Computed values

## a-SiO₂ with Si-CH₃ species at an areal density of 4.1 nm⁻², etch step (*O)3Si(CH3) + HF(g) + NH3(g) → (*O)3SiF + CH4(g) + NH3(g) (HF replacing CH3, with NH3 as the proton's relay), Si center with bond distances of 1.62, 1.64 and 1.67 Å to O and 1.85 Å to C before reaction, 1.85 Å bond cleaved, 1.45 nm² simulation cell
r2SCAN+rVV10 results
remark: one patch of a glass that a learned potential made; one site of one small amorphous model
vacuum-referenced highest occupied eigenvalue of the slab prior to the step: -7.25 eV
vacuum-aligned LUMO level of the starting slab: -1.11 eV
change in the slab's outward dipole per simulation cell on going from the unreacted surface to the saddle point: 0.60 e Å